Computed values

Formula, Space group, Theory, Effective electron mass along a* [m0]
PbIn2NpBr8, "P2/m, No. 10", r2SCAN+rVV10, 3.2